formula  space group  case  method  remark  result
amorphous In-Ga-Zn oxide (In:Ga:Zn = 2:1:1)  -  Ga atom (with a share of the trapped electrons; neighbours O at 1.88, 2.01, 2.02 and 2.04 Å; nearest metal Ga at 2.64 Å; 1.94 Å from the defect) at an O vacancy with one H 2.1 Å away (charge -1; as H on metal; the missing O was bonded to 2 Ga and 1 Zn; the metals nearest to the vacant site are Ga at 1.6 Å, Zn at 1.9 Å, Ga at 1.9 Å, Ga at 2.7 Å and Zn at 3.4 Å)  DFT (r2SCAN)  such values missed their lab check; a learned potential made the glass; it may ionize in a larger cell; metals trap two of the electrons, and in HSE06 such forms are almost never as stable as charge +1  ⁷¹Ga quadrupole coupling C_Q (eQV_zz/h) 20.1 MHz; asymmetry η_Q of the quadrupole coupling tensor 0.80
amorphous In-Ga oxide (In:Ga = 1:5)  -  O atom (bonded to 3 Ga; to 2 Ga without the defect; 3.94 Å from the defect) at interstitial H (charge +1; as a hydroxyl; nearest metals Ga at 2.3 Å, Ga at 2.5 Å, Ga at 2.6 Å, Ga at 3.0 Å and Ga at 3.2 Å)  DFT (r2SCAN)  such values missed their lab check; a learned potential made the glass  ¹⁷O quadrupolar coupling constant C_Q 5.57 MHz; asymmetry η_Q of the quadrupole coupling tensor 0.22
a-InGaZnO (In:Ga:Zn = 1:3:2)  -  In atom (bonded to 5 O; 3.44 Å from the defect) at an O vacancy (charge +2; the missing O was bonded to 1 In and 2 Ga; nearest metals Ga at 2.4 Å, In at 2.5 Å, Ga at 2.5 Å, Zn at 2.9 Å and Zn at 3.3 Å)  LAK on r²SCAN geometries  such values missed their lab check, which had only other elements; a learned potential made the glass  ¹¹⁵In NMR quadrupolar coupling parameter C_Q -190 MHz
a-InGaZnO (In:Ga:Zn = 5:1:6)  -  hydroxyl's H at interstitial H (charge +1)  HSE06 on r²SCAN geometries  such values missed their lab check, which had only other elements; a learned potential made the glass; some sites aren't minima in HSE06; some sites include a lasting rearrangement of the glass  ²H C_Q magnitude (mean of the 8 sites on O bonded to 1 In and 2 Zn) 0.231 MHz
SiHF2(ads) → SiHF(ads) + F(ads) on Si-terminated Mo5Si3(110)  -  -  harmonic transition-state theory on rev-vdW-DF2  this method missed its lab check on barriers  log10 of the forward rate coefficient in s⁻¹ at 200 °C 1.6; log10 of the forward rate coefficient in s⁻¹ at 300 °C 3.6; log10 of the forward rate coefficient in s⁻¹ at 400 °C 5.0; log10 of the backward rate constant in site⁻¹ s⁻¹ at 300 °C and unit coverages 8.7
tetragonal hafnium silicate  I4_1/amd, #141  Cu substitutional on Si  DD-RSH-CAM  less sure for a partly filled d or f shell; this method missed its lab check  (-/2-) level relative to the valence band maximum 3.45 eV; (-/2-) level's depth below the conduction band minimum 5.45 eV; (2-/3-) level relative to the valence band maximum 7.70 eV; (2-/3-) level's depth below the conduction band minimum 1.19 eV
H-saturated Si(111) (one H per top Si) after 7.8 nm⁻² of exchange, F replacing H  -  one impact of a neutral 25 eV Ar atom, perpendicular incidence, path 1.72 Å from F lying 1.6 Å above the top and 1.72 Å from Si lying at the top itself, slab temperature 0 K, depths referenced to the highest host atom, positive downward  r²SCAN molecular dynamics  the slab is thin for this impact; one trajectory, not a mean  projectile depth position (t = 1.2 fs) -4.33 Å; projectile depth position (t = 7.1 fs) -3.68 Å; projectile depth position (t = 13 fs) -3.03 Å; projectile depth position (t = 19.1 fs) -2.38 Å; projectile depth position (t = 25.5 fs) -1.74 Å; projectile depth position (t = 32.4 fs) -1.11 Å
(100) surface of LiF  -  ligand transfer F* + AlF(CH3)2 → CH3* + AlF2(CH3), which hands CH3 to a top Li atom (originally bonded to 5 F), surface area of 1.18 nm² per cell  ωB97M-V//r²SCAN+rVV10  not checked against measurements  initial-state adsorption energy E_ads (negative values indicate binding) -1.50 eV; reaction energy from the separated reactants to the separated products 1.59 eV
TS of H3O⁺-assisted aqueous acid hydrolysis of the Ti–O bond in the Ti(OH)3–OTi(OH)3 cluster model of TiO2  -  4 further explicit waters, etchant at 1 mol/L, hydrolysis; at this point: Ti-O breaks  ωB97M-V/SMD//B3LYP-D4  -  Wiberg bond order (WBO) of the titanium–oxygen bond to the leaving group 0.04; IAO partial charge of the central Ti 1.41 e; partial charge on the leaving oxygen from intrinsic atomic orbital analysis -0.75 e
α-cristobalite SiO2(101) with 4.9 single silanols per nm²  -  W atom (in Cl3HSW; bonded to 3 Cl and S, and to O of the surface) of the adsorbed product of the step O-WCl4* + H2S → O-WCl3(SH)* + HCl (earlier: WCl5 binds at O-H and loses Cl as HCl), coverage 0.61 per nm²  r²SCAN+rVV10  the product may have lower forms  minimum W–Cl bond length 2.26 Å; maximum bond distance r_max(W–Cl) 2.39 Å; W-S bond distance 2.28 Å; r(W_ads–O_surf) 1.81 Å; height along the surface normal, measured from the adsorbate-free slab's topmost heavy atom 1.4 Å
orthorhombic yttrium cobalt germanide (YCoGe2)  Cmcm, #63  -  LAK  not checked against measurements  Fermi surface area (both spin channels included) 22.4 Å⁻²; Fermi velocity averaged over the Fermi surface 6.05 ×10⁵ m/s; electronic density of states at the Fermi energy, N(E_F) 0.411 states/(eV atom)
added In atom in a-Ga2O3  -  average of the lowest-energy sites of the cells  PBEsol on r²SCAN geometries  not checked against measurements; a learned potential made the glass; charge or spin leaves the guest in some cells; a charge between them is left out, as it didn't stay on the guest  (3+/+) level relative to the valence band maximum 1.31 eV